Si-doped polar orthorhombic (Pca2_1) ZrO2 with Si on 3.12% of the cation sites and uncompensated vacancies on 1.56% of the O sites, relaxed lattice parameters and positions (zero stress), one Zr31SiO63 SQS, no configurational averaging by DFT-PBEsol (remark: not checked against measurements) → unit-cell parameter a 5.254 angstrom, b-axis lattice constant 5.036 angstrom, c lattice parameter 5.041 angstrom
Ge on In's site beside a vacancy of Se in free-standing monolayer InSe by DFT-HSE06 (remark: such sites, shapes and spins missed their lab check) → total spin magnetization for charge state 0 1 μ_B, shortest Ge–Se bond length, charge state 0 2.50 angstrom, Bader charge of the Ge atom in charge state 0 0.32 e, total spin magnetization for charge state -1 0.0 μ_B, shortest Ge–Se bond length, charge state -1 2.52 angstrom, Bader charge of the Ge atom in charge state -1 0.35 e
surface decomposition of HCN* to CH* + N* on the Si termination of NbSi2(10-12) by RPBE//rev-vdW-DF2 (remark: not checked against measurements; the surface itself rearranges) → ΔE of reaction with adsorbates at infinite separation -0.65 eV
low-density non-crystalline InGaZnO4 (mass density 5.53 g/cm³), In atom (bonded to 6 O; 3.59 Å from the defect) at an O vacancy holding one H (charge -1; as H on metal; the missing O was bonded to 3 In and 1 Ga; nearest metals Zn at 1.4 Å, In at 1.8 Å, In at 2.3 Å, Ga at 3.0 Å and Ga at 3.5 Å) by HSE06 on r2SCAN geometries (remark: such values missed their lab check, which had only other elements; a learned potential made the glass; metals trap two of the electrons, and in HSE06 such forms are almost never as stable as charge +1; includes a lasting rearrangement of the glass) → quadrupole coupling constant C_Q of ¹¹⁵In -131 MHz
gaseous Ga(MeCp)Me, name: methyl(methylcyclopentadienyl)gallium by ωB97M-V//ωB97X-D3(BJ) → contribution of gallium 4s atomic orbitals to the molecular orbital that loses an electron on vertical ionization 38 %, contribution of carbon 2p atomic orbitals to the molecular orbital that loses an electron on vertical ionization 31 %, contribution of gallium 4p atomic orbitals to the molecular orbital that loses an electron on vertical ionization 21 %, vacated-MO fraction outside the free atoms' occupied AO shells (vertical ionization) 4 %, r_rms (ionized orbital, vertical ionization) 2.0 angstrom
interstitial H2 molecule in a-InGaZnO of composition In:Ga:Zn = 4:1:1, average over sites adjacent to voids by DFT-HSE06 (remark: a learned potential made the glass; not checked against measurements) → lowest reaction barrier for forming a metal–hydrogen bond and a hydroxyl from H2 in a single step at charge 0 0.52 eV, E_mig of the lowest-barrier single jump of H2 at q = 0 0.96 eV
ZB Ga0.75Sc0.25N containing 4.17% indium (cation basis), relaxed lattice parameters and positions (zero stress), one Ga34Sc12In2N48 SQS, no configurational averaging by DFT-r2SCAN (remark: not checked against measurements) → unit-cell parameter a 4.613 angstrom
Br⁺ elimination from SiCl2BrI⁺ in vacuum to yield SiCl2I by ωB97M-V//ωB97X-D3(BJ) (remark: not checked against measurements) → E_diss at 0 K 5.72 eV